Computed values

| formula | space group | theory | result |
|---|---|---|---|
| MnZn₂As₂ | P4̄m2, #115 | r²SCAN | atomic volume 20.3 Å^3/atom |
| CdI2-type platinum dioxide | - | r2SCAN+D4 | net spin moment 0.00 μB per atom |
| MgFeF₆ | C2/c, #15 | r2SCAN+U | volumetric swelling on lithium uptake 2.2 %; average Li intercalation voltage 6.56 V; average binding energy Eb of Li in the voids of the host lattice 6.56 eV per atom; moles of Li atoms taken up per mole of host formula units 0.5; ΔE vs. competing phases (Li-filled host) 39 meV per atom |
| KBaWMoO6 | F-43m | r2SCAN+U | ρ 6.94 g/cc; E_hull (compound itself excluded from the hull) -40 meV per atom |